With r²SCAN+SOC, we obtain for Ta5W4Al in #123 (remark: doubtful: it includes the strain energy of another functional's geometry) a formation energy of -0.13 eV per atom.
Calculations on Zr4Ta2Si4C in #12 with AM05 (remark: doubtful: it includes the strain energy of another functional's geometry) yield a formation energy of -0.48 eV per atom.
With r²SCAN-L, we obtain for CuRu2PtZn in #15 (remark: doubtful: it includes the strain energy of another functional's geometry) a formation energy of 0.07 eV per atom.
With MS1, we obtain for AgBi2Se3Cl in #11 (remark: doubtful: it includes the strain energy of another functional's geometry) a formation energy of -0.35 eV per atom.
With rVV10, we obtain for a sheet of HfSbS4 in C2/m (1 layer) a formation energy of -0.86 eV per atom.
With r²SCAN+rVV10, we obtain for Ni2GaP in #14 a formation energy of -0.49 eV per atom.
With hybrid DFT (HSE06), we obtain for Mg3PtGa3Ge2 in #189 (remark: doubtful: it includes the strain energy of another functional's geometry) a formation energy of -0.41 eV per atom.
With hybrid DFT (HSE06), we obtain for K3BP2 in C2/c a formation energy of -0.44 eV per atom.
With MS0, we obtain for Li3Ba2TaN4 in #15 (remark: doubtful: it includes the strain energy of another functional's geometry) a formation energy of -0.96 eV per atom.
Calculations on Ca2PdPt5Al4 in #65 with DFT-LDA yield a formation energy of -1.04 eV per atom.
With DFT (PBEsol), we obtain for BeCd3S4 in #121 a formation energy of -0.74 eV per atom.
Calculations on Hf3Se in #63 with DFT (r2SCAN) yield a formation energy of -0.63 eV per atom.
Calculations on In2S3 in I41/amd with vdW-DF3-opt2 (remark: doubtful: it includes the strain energy of another functional's geometry) yield a formation energy of -0.67 eV per atom. Experiment gives In2S3 (I41/amd) a formation enthalpy of -356 kJ/mol.
With hybrid DFT (HSE06), we obtain for ZrNbSn in #139 (remark: doubtful: it includes the strain energy of another functional's geometry) a formation energy of -0.51 eV per atom.
With DFT (r2SCAN), we obtain for ordered In0.2Al0.8P in #82 a formation energy of -0.67 eV per atom.
Calculations on Ga2B3N3As2 in Cm with r²SCAN-L (remark: doubtful: it includes the strain energy of another functional's geometry) yield a formation energy of -0.08 eV per atom.
Calculations on Al2Te5 in #36 with rev-vdW-DF2 yield a formation energy of -0.32 eV per atom.
Calculations on LaAg4Al2 in #139 with r²SCAN+SOC (remark: doubtful: it includes the strain energy of another functional's geometry) yield a formation energy of -0.27 eV per atom.
With DFT (PBEsol), we obtain for NiPdSi in #189 a formation energy of -0.58 eV per atom.
Calculations on Nb4MoGe3 in I4/mcm with DFT (r2SCAN) yield a formation energy of -0.49 eV per atom.
Calculations on Hf4SbAs2P in P-6m2 with vdW-DF3-opt1 (remark: doubtful: it includes the strain energy of another functional's geometry) yield a formation energy of -0.97 eV per atom.
Calculations on La3Pt2Cu4 in #12 with hybrid DFT (HSE06) (remark: doubtful: it includes the strain energy of another functional's geometry) yield a formation energy of -0.65 eV per atom.
Calculations on PdGa3 in #63 with hybrid DFT (HSE06) (remark: doubtful: it includes the strain energy of another functional's geometry) yield a formation energy of -0.43 eV per atom.
Calculations on Ta6WC7 in #12 with r²SCAN+SOC (remark: doubtful: it includes the strain energy of another functional's geometry) yield a formation energy of -0.59 eV per atom.
With DFT (PBEsol), we obtain for Y2ScAu in Imm2 a formation energy of -0.42 eV per atom.
Calculations on Mg4SbAsN in #63 with PET-OMAD-S (machine-learned potential) yield a formation energy of -0.56 eV per atom.
With r²SCAN+SOC, we obtain for Sc4GaGeC2 in #187 (remark: doubtful: it includes the strain energy of another functional's geometry) a formation energy of -0.74 eV per atom.
Calculations on Sc7TiMo2Al6 in C2 with DFT (r2SCAN) (remark: doubtful: it includes the strain energy of another functional's geometry) yield a formation energy of -0.39 eV per atom.
With HSE06+D3(BJ), we obtain for Hf3TaS2Se6 in P2/m (remark: doubtful: it includes the strain energy of another functional's geometry) a formation energy of -1.42 eV per atom.
Calculations on Hf2FeIr2CuGa2 in P-4m2 with DFT (r2SCAN) (remark: doubtful: it includes the strain energy of another functional's geometry) yield a formation energy of -0.59 eV per atom.
With DFT (PBEsol), we obtain for Pd2Co2Ni2Si3 in #38 a formation energy of -0.57 eV per atom.
Calculations on In2GaP2As in #119 with hybrid DFT (HSE06) yield a formation energy of -0.37 eV per atom.